Calculated properties

| formula | space group | functional | minimum first-shell coordination distance d_min of In [Å] | maximum first-shell bond length around indium [Å] |
|---|---|---|---|---|
| Cu2InGaO4 | P2/m, No. 10 | LDA | 2.133 | 2.164 |
| Mg10TlIn | C2, No. 5 | r²SCAN | 3.131 | 3.180 |
| In2GaSe2S | Cm, No. 8 | PBE+D3(BJ) | 2.537 | 2.764 |
| In6Ga2Se5S3 | Pm, No. 6 | PBE+D3(BJ) | 2.518 | 2.778 |